Q: What does DD-RSH-CAM give for Ni in an interstitial position in γ-indium(II) selenide (remark: a lower state may be missing; a further charge may be stable; this method missed its lab check)?
A: The highest stable charge is 2 e and the lowest stable charge is 0.00 e.

Q: What does r2SCAN+rVV10 give for an O atom (bonded to C, and to 3 Ta of the surface) of intact adsorbed acetylacetone (enol) on bare Ta(110) (coverage 0.81 per nm²)?
A: The bond length O-C is 1.47 Å, the shortest bond length O-Ta (to the surface) is 2.12 Å, the longest bond length O-Ta (to the surface) is 2.26 Å and the height above the adsorbate-free surface's top heavy atom is 1.4 Å.

Task: estimate the LAK on r2SCAN geometries result for 3C-SiC:O (F-43m, [O] = 1.5×10²¹ cm⁻³, 3.12% of Si sites) (non-SOC calculation, ordered array of charge-neutral dopants, local symmetry C<sub>2v</sub>, undoped lattice constants from r2SCAN) (remark: not checked against measurements).
Answer: magnetic moment per dopant 2 μB, magnetic moment on O 0.13 μB and magnetic moment on O's neighbors 0.81 μB

Task: estimate the ωB97M-V//ωB97X-D3(BJ) result for the protonolysis reaction HfI<sub>4</sub>(g) + HBr(g) → HfBrI<sub>3</sub>(g) + HI(g) (remark: this method missed its lab check on transition metals' reaction enthalpies).
Answer: reaction enthalpy at 298 K -15.9 kJ/mol, Gibbs energy of reaction at 100 °C and 1 bar -21.2 kJ/mol, Gibbs energy of reaction at 200 °C and 1 bar -22.6 kJ/mol, Gibbs energy of reaction at 300 °C and 1 bar -24.1 kJ/mol and Gibbs energy of reaction at 400 °C and 1 bar -25.6 kJ/mol

Task: estimate the LAK with a full core hole on r2SCAN geometries result for an O atom (neighbours Ga at 1.85 Å (which has 5 O), Ga at 1.91 Å (6 O), In at 2.07 Å (6 O)) in amorphous In-Ga mixed oxide with a molar In-to-Ga ratio of 1:2 (sample 1, generated by quenching, no defect introduced, smeared by 1 eV, energy axis anchored to the peak position measured for ZnO) (remark: not checked against measurements; a learned potential made the glass).
Answer: peak cross-section of the O K-edge absorption (1st of 5 peaks) 0.81 Mb, peak cross-section of the O K-edge absorption (2nd of 5 peaks) 0.77 Mb, peak cross-section of the O K-edge absorption (3rd of 5 peaks) 0.85 Mb, peak cross-section of the O K-edge absorption (4th of 5 peaks) 0.83 Mb and peak cross-section of the O K-edge absorption (5th of 5 peaks) 0.40 Mb

Q: What does PBE0-D3(BJ)//ωB97X-D3(BJ) give for the gas-phase dissociative ionization e⁻ + Te(NHMe)(NEtMe) → Te(NEtMe)⁺ + NHMe + 2 e⁻ (remark: not checked against measurements; a ground state's spin is unsure)?
A: The thermochemical threshold energy at 0 K is 9.25 eV.

Q: What does rev-vdW-DF2 give for the reaction SiCl4* → SiCl3* + Cl* on Si-terminated MnP-type RhSi(011) (axes b < a < c) precovered with 10.1 F per nm² (1.58 nm² cell) (remark: this method missed its lab check on clean surfaces' barriers; the surface itself rearranges; the layer rearranges into a lower form than its reference; the layer has a lower arrangement that the search missed; the saddle has no imaginary mode on a rigid slab; counts from the reactant's rearranged layer; the top may be too high, as its layer is in a higher form than the reactant's; may include a further rebuilding of the surface; the saddle is mainly another motion than the bond's breaking)?
A: The activation barrier from the adsorbed reactant is 2.14 eV.

Task: estimate the DFT-r2SCAN result for Os substituting for Ti in tetragonal strontium titanium oxide (charge state +4) (remark: such values missed their lab check).
Answer: initial-state O 1s binding-energy shift from the perfect crystal (mean over 6 atoms 1.9 Å from the defect's centre) 1.84 eV, initial-state O 1s binding-energy shift from the perfect crystal (one atom 4.2 Å from the defect's centre) 0.18 eV and initial-state O 1s binding-energy shift from the perfect crystal (one atom 4.3 Å from the defect's centre) 0.18 eV

Q: What does ωB97M-V//ωB97X-D3(BJ) give for the gas-phase dissociative electron attachment e⁻ + Fe(CO)4(NCMe) → Fe(CO)3(NCMe)⁻ (rearranged) + CO (NCMe: acetonitrile) (remark: not checked against measurements; the double hybrid and the other functionals disagree)?
A: The thermochemical threshold energy at 0 K is -0.49 eV.

Task: estimate the ωB97M-V/C-PCM//B3LYP-D4 result for Si–O bond scission in Si(OSiH<sub>3</sub>)F<sub>2</sub>-OSiH<sub>3</sub>, a molecular model of SiO<sub>2</sub>, via acidic hydrolysis with H<sub>3</sub>O⁺ in water (extra explicit waters: 2, etchant: 1 M, mechanism: associative) (remark: this method missed its lab check; probably too high, as the hydronium must stay beside the bond).
Answer: Gibbs energy of the third transition state relative to the separated reactants (Si-O breaks and H transfer, 25 °C) 89.7 kJ/mol and Gibbs energy of the product complex relative to the separated reactants (25 °C) 55.3 kJ/mol

Task: estimate the DFT-HSE06 result for Ti on Zr's site next to a vacancy of O in monoclinic ZrO2 in P21/c (charge +1, spin 1/2, on the O site with 3 Zr at a mean 2.09 Å, about C1 symmetry, nucleus: O with 1 Ti at 2.12 Å and 3 Zr at 2.14 to 2.25 Å, 2.12 Å from the atom with the most spin).
Answer: principal ¹⁷O hyperfine value (smallest in size) -1.00 MHz, principal ¹⁷O hyperfine value (middle in size) -1.44 MHz, principal ¹⁷O hyperfine value (largest in size) -9.62 MHz and core-polarization part of the isotropic ¹⁷O hyperfine coupling 0.97 MHz

Task: estimate the r2SCAN+rVV10 on r2SCAN geometries result for an extra Mo atom in amorphous Y2O3 (charge +6, Fermi level at mid-gap, mean over cells' lowest sites) (remark: not checked against measurements; a learned potential made the glass; the glass settled further in some cells).
Answer: solution energy (against bulk Mo) 2.22 eV and solution energy (against a free Mo atom) -3.76 eV

Q: What does optB88-vdW//rev-vdW-DF2 give for the reaction Rh(hfac)(CO)2* → Rh(CO)2* + hfac* on Rh(211) precovered with 5.6 O per nm² (1.78 nm² cell, hfac: hexafluoroacetylacetonate) (remark: the same calculation in rev-vdW-DF2 missed its lab check on clean surfaces' barriers; DFT didn't follow the whole path)?
A: The activation barrier from the adsorbed reactant is 0.84 eV and the energy of the transition state relative to the gas-phase reactant is -1.35 eV.

Task: estimate the rev-vdW-DF2 result for an ordered monolayer of the alkyne C12H5F17 (R-C≡CH → RCC* + ½ H2, R = 1H,1H,2H,2H-perfluorodecyl) on pristine Co(0001) (1-molecule cell, 2.72 molecules/nm²) (remark: this kind of calculation missed its lab check).
Answer: monolayer thickness (from the uncoated surface's top atom to the molecules', not counting H) 11.9 Å

Task: estimate the HSE06 ΔSCF on r2SCAN+rVV10 geometries result for an Al atom (bonded to 3 N of the surface) of reacted AlMe2(OiPr) (split into Al (on N), 2 × CH3 (on Si) and C3H7O (on Si)) on clean β-Si<sub>3</sub>N<sub>4</sub>(0001) surface (at a coverage of 0.67/nm²) (remark: not checked against measurements; the surface is metastable, as it has a lower form; other products may be lower).
Answer: core-level Al 2p3/2 binding-energy shift (relative to Al bonded to O and 2 C in gaseous AlMe2(OiPr)) 0.94 eV

Q: What does RPBE on rescaled r2SCAN geometries give for Cl in an interstitial position in molybdenum hemicarbide in Pbcn (P_Cl<sub>2</sub> = 1 bar, solid solution only, compounds not considered) (remark: not checked against measurements; the lowest interstitial has a host atom off its site, which may take a high barrier to reach; in the undisturbed crystal it would dissolve less, bind to vacancies more strongly and perhaps move faster)?
A: The log10 of the solubility in Cl atoms per host atom (100 °C) is -77.7, the log10 of the solubility in Cl atoms per host atom (400 °C) is -45.4 and the log10 of the solubility in Cl atoms per host atom (800 °C) is -30.3.